First-principles data

MgCoNi in Imma, (011) surface by r2SCAN → surface energy 1.79 J/m²
Sc₃Zr₂Sb₃ in P6₃/mcm, (101̄2)-oriented surface by r2SCAN+rVV10 → surface energy 1.43 J/m²
In₃GaP₄ in P4̄3m, (210)-oriented surface by r2SCAN → surface energy 0.98 J/m²
La3ZrO in Pm-3m, (110) surface by r2SCAN+rVV10 (remark: perhaps lowered by a distortion) → surface energy 1.21 J/m²
Ca₄Hf₄O₁₁ in Pm, (101̄)-oriented surface by r2SCAN (remark: may be polar) → surface energy 1.35 J/m²
antifluorite Na₂O, (331)-oriented surface by r2SCAN → surface energy 0.59 J/m²
Th₂Hg in I4/mcm, (101)-oriented surface by r2SCAN+rVV10 → surface energy 1.37 J/m²
ZrSnSe4 in Imm2, (015) surface by r2SCAN+rVV10 → surface energy 0.27 J/m²
Sr₃Ga₃TaSi₂O₁₄ in P321, (022̄1)-oriented surface by r2SCAN → surface energy 1.23 J/m²
CdInSbTe in Pca2₁, (320)-oriented surface by r2SCAN+rVV10 → surface energy 0.41 J/m²
NbMo₅ in Cmmm, (110)-oriented surface by r2SCAN+rVV10 → surface energy 3.52 J/m²
HfTa₃C₄ in Cmmm, (201)-oriented surface by r2SCAN → surface energy 1.79 J/m²
Cu₂BeSnTe₄ in I4̄2m, (001)-oriented surface by r2SCAN+rVV10 → surface energy 0.52 J/m²
EuGe2-type BaSi₂, (112̄0)-oriented surface by r2SCAN → surface energy 0.47 J/m²
BaCuSn₂ in Cmcm, (100)-oriented surface by LDA → surface energy 0.81 J/m²
BaZr4S8 in R-3m, (01-15) surface by r2SCAN → surface energy 0.44 J/m²